## TiVN2 (C2/c, monoclinic)
r²SCAN results
lowest optical vibration at Γ: 147 cm⁻¹
highest vibration at Γ, without the longitudinal shift: 617 cm⁻¹

## Co2Ni (P-3m1, trigonal)
r2SCAN+rVV10 results
lowest optical vibration at Γ: 126 cm⁻¹
highest vibration at Γ, without the longitudinal shift: 272 cm⁻¹

## Ca2Mg7Tc(CN2)10 (P-3m1, trigonal)
r²SCAN results
lowest optical vibration at Γ: 9 cm⁻¹
highest vibration at Γ, without the longitudinal shift: 2282 cm⁻¹

## YCoIn2 (Pmma, orthorhombic)
r²SCAN results
lowest optical vibration at Γ: -503 cm⁻¹
highest vibration at Γ, without the longitudinal shift: 294 cm⁻¹

## LuScVFe3 (P63mc, hexagonal)
r²SCAN results
lowest optical vibration at Γ: 76 cm⁻¹
highest vibration at Γ, without the longitudinal shift: 266 cm⁻¹

## Ta2MoN5 (C2/m)
r²SCAN results
lowest optical vibration at Γ: -94 cm⁻¹
highest vibration at Γ, without the longitudinal shift: 899 cm⁻¹